DFT results

B2 IrAl (space group Pm-3m, #221) | optB88-vdW (remark: doubtful) | mean carrier speed at the Fermi energy: 3.733 10⁵ m/s
Pb3CdSSe3 (space group P4mm, #99), (001) in-plane biaxial strain of +0.5% | WC | E_strained − E_unstrained: 0.633 meV per atom | mean in-plane stress σ_∥ (positive = tensile): 0.735 GPa
C20H16Br2 (space group P-1, #2), (001) in-plane biaxial strain of -0.75% | rVV10 | E_strained − E_unstrained: 0.085 meV per atom | mean in-plane stress σ_∥ (positive = tensile): -0.188 GPa
Na3Mn2BiO6 (space group C2), +2.25% biaxial strain in the (001) plane, other dimensions held | r²SCAN (remark: doubtful) | harmonic mean of the directional hole effective masses: 1.956 m0
4H-silver (space group P6_3/mmc, #194), ε = -3% along [0001], all other strain components zero | MACE-MPA-0 (machine-learned potential) | E_strained − E_unstrained: 7.740 meV per atom | stress along the uniaxial loading direction (positive for tension): -4.822 GPa
RbNiO6I (space group P312, #149) | r²SCAN | G_VRH: 30.91 GPa | VRH Young's modulus: 79.39 GPa | elastic modulus C11: 174.9 GPa | elastic modulus C12: 67.83 GPa | elastic modulus C13: 22.01 GPa
CdZnS2 (space group P-4m2, #115), (110) in-plane biaxial strain of +1.6% | WC | computed lowest direct bandgap: 1.213 eV
NbZrW2C4 (space group P2/m, #10), lattice fixed to that of HfZrW2C4 | HISS | computed band-gap energy: 0.00 eV
tetragonal zircon BiVO4 (space group I41/amd), +1.2% biaxial strain in the (001) plane | r²SCAN | strain along the (001) plane normal: -0.729 %
CuCoSnSe4 (space group Imma, #74), (001) in-plane biaxial strain of +2% | PBEsol+DMFT | highest long-lived on-site d-electron moment in the paramagnetic (PM) phase: 0.157 Bohr magnetons | max. d-shell μ_inst: 1.345 Bohr magnetons
La4Ni3PtO10 (space group P-1, #2), (001) in-plane biaxial strain of -2% | PBEsol+DMFT | highest long-lived on-site d-electron moment in the paramagnetic (PM) phase: 1.827 Bohr magnetons | max. d-shell μ_inst: 1.881 Bohr magnetons
yttrium bismuthide (YBi) (space group Pm-3m, #221) | MACE-MPA-0 (machine-learned potential) | V/N: 29.8 Å³/atom